* monoclinic Pt3Si, Sn_{Si}, substituted fraction x = 1/8: r2SCAN substitution energy 1.24 eV
* Zr10AlSnSb4 [#5], Sb_{i}⁰, 32-atom simulation cell: PBEsol near-Fermi-level density of states (DOS, window half-width ≈ 0.4 eV) 0.689 states/eV per atom